Crystal & Symmetry & Theory & Electronic density of states N(E$_F$) with SO coupling [per eV per atom] & Binding energy per atom relative to free atoms (SOC included) [eV/atom] \\
\hline
Sc$_4$HfCu$_5$ & P4/mmm & r2SCAN & 0.68 & 4.39 \\